{"compound": "UHgTlCl6", "space_group": "P-31c, trigonal", "method": "r²SCAN+rVV10", "magnitude of ms(U) with SOC [μ_B]": 1.04}
{"compound": "MnAg2Au", "space_group": "Pmm2", "method": "r²SCAN", "magnitude of ms(Mn) with SOC [μ_B]": 4.22}
{"compound": "Pt6FeSc", "space_group": "P4/mmm, tetragonal", "method": "r²SCAN", "magnitude of ms(Fe) with SOC [μ_B]": 3.62, "total spin moment M_spin with spin–orbit coupling (SOC) [μB per formula unit]": 5.05}
{"compound": "SnMn2Sr2O8", "space_group": "C2/m, monoclinic", "method": "r²SCAN+U", "magnitude of ms(Mn) with SOC [μ_B]": 2.63}
{"compound": "CoNi2Bi2S2", "space_group": "C2/m", "method": "r²SCAN", "magnitude of ms(Co) with SOC [μ_B]": 1.28}
{"compound": "UMg2Tl3Te6", "space_group": "C2/m, monoclinic", "method": "r²SCAN+rVV10", "magnitude of ms(U) with SOC [μ_B]": 1.61}
{"compound": "Np2InCl8", "space_group": "C2/m, monoclinic", "method": "r²SCAN+rVV10", "magnitude of ms(Np) with SOC [μ_B]": 3.20, "total spin moment M_spin with spin–orbit coupling (SOC) [μB per formula unit]": 6.74}
{"compound": "TiCr2Rb2Te6", "space_group": "C2/m, monoclinic", "method": "r²SCAN+rVV10", "magnitude of ms(Cr) with SOC [μ_B]": 3.16, "magnitude of ms(Ti) with SOC [μ_B]": 0.25, "total spin moment M_spin with spin–orbit coupling (SOC) [μB per formula unit]": 6.10}
{"compound": "PuSbCl6", "space_group": "R-3, rhombohedral", "method": "r²SCAN+rVV10", "magnitude of ms(Pu) with SOC [μ_B]": 4.54, "total spin moment M_spin with spin–orbit coupling (SOC) [μB per formula unit]": 4.85}
{"compound": "UHgCs2Cl6", "space_group": "P2_1/m, monoclinic", "method": "r²SCAN+rVV10", "magnitude of ms(U) with SOC [μ_B]": 1.75, "total spin moment M_spin with spin–orbit coupling (SOC) [μB per formula unit]": 1.89}
{"compound": "NpLiNa2Cl8", "space_group": "P2/m, monoclinic", "method": "r²SCAN+rVV10", "magnitude of ms(Np) with SOC [μ_B]": 2.00, "total spin moment M_spin with spin–orbit coupling (SOC) [μB per formula unit]": 1.88}
{"compound": "SnCrMnCl6", "space_group": "Cc, monoclinic", "method": "r²SCAN+U+rVV10", "magnitude of ms(Mn) with SOC [μ_B]": 4.47, "magnitude of ms(Cr) with SOC [μ_B]": 3.44}
{"compound": "Mn2TlRbBr6", "space_group": "C2/c, monoclinic", "method": "r²SCAN+U+rVV10", "magnitude of ms(Mn) with SOC [μ_B]": 4.40}
{"compound": "SnCo2Y5", "space_group": "I4/mcm, tetragonal", "method": "r²SCAN", "magnitude of ms(Co) with SOC [μ_B]": 1.40}
{"compound": "perovskite PuCrO3", "method": "r²SCAN+U", "magnitude of ms(Cr) with SOC [μ_B]": 2.36, "magnitude of ms(Pu) with SOC [μ_B]": 4.27}
{"compound": "ReCs2Br5Cl", "space_group": "I4mm, tetragonal", "method": "r²SCAN+rVV10", "magnitude of ms(Re) with SOC [μ_B]": 1.79}
{"compound": "Rb2VI4Br2", "space_group": "C2/m", "method": "r²SCAN+U+rVV10", "magnitude of ms(V) with SOC [μ_B]": 1.24, "total spin moment M_spin with spin–orbit coupling (SOC) [μB per formula unit]": 1.04}
{"compound": "TaTiCe2N5", "space_group": "Cmc2_1, orthorhombic", "method": "r²SCAN", "magnitude of ms(Ce) with SOC [μ_B]": 0.59, "total spin moment M_spin with spin–orbit coupling (SOC) [μB per formula unit]": 1.46}
{"compound": "Mo2WO6", "space_group": "P4_2/mnm, tetragonal", "method": "r²SCAN+U", "magnitude of ms(Mo) with SOC [μ_B]": 1.67}
{"compound": "AgVSb", "space_group": "P4/nmm, tetragonal", "method": "r²SCAN", "magnitude of ms(V) with SOC [μ_B]": 1.44}
{"compound": "UPt2Ge2", "space_group": "P4/nmm", "method": "r²SCAN", "magnitude of ms(U) with SOC [μ_B]": 2.39}
{"compound": "Zn2AuTi3", "space_group": "P4/mmm, tetragonal", "method": "r²SCAN", "magnitude of ms(Ti) with SOC [μ_B]": 0.78}
{"compound": "Pt8RhV2", "space_group": "C2/m, monoclinic", "method": "r²SCAN", "magnitude of ms(V) with SOC [μ_B]": 1.06, "magnitude of ms(Rh) with SOC [μ_B]": 0.18, "total spin moment M_spin with spin–orbit coupling (SOC) [μB per formula unit]": 1.72}
{"compound": "Fr3CmSb2O6", "space_group": "P-3m1", "method": "r²SCAN", "magnitude of the Cm spin magnetic moment with spin-orbit coupling [μ_B]": 6.26}